DFT results

Calculations on an O atom (bonded to 1 In and 3 Zn; 2.96 Å from the defect) at an O vacancy (charge 0; the missing O was bonded to 4 In; nearest metals In at 1.4 Å, In at 2.0 Å, In at 2.4 Å, In at 2.5 Å and Zn at 3.3 Å) in non-crystalline In-Zn oxide of metal composition In:Zn = 1:1 with LAK on r²SCAN geometries (remark: such values missed their lab check; a learned potential made the glass) yield an oxygen-17 quadrupolar coupling C_Q of -1.86 MHz.